DFT results

crystal, system, functional, remark, result
O diffusion along the coincidence interface of Mo(110) with N-terminated wurtzite AlN(000-1), "coincidence-site match of 6:5 surface cells, θ = 19.5°, AlN strain 1.4%, -0.6%", PBEsol, the same calculation in r2SCAN missed its lab check; an idealized interface, energy barrier for interstitial oxygen migration parallel to [-111] 1.81 eV; energy barrier for interstitial oxygen migration parallel to [1-12] 1.81 eV
O diffusion along the Σ5(210)[001] STGB in fcc Ag, -, RPBE, the same calculation in r2SCAN missed its lab check, energy barrier for interstitial oxygen migration parallel to [001] 0.17 eV; energy barrier for interstitial oxygen migration parallel to [1-20] 0.21 eV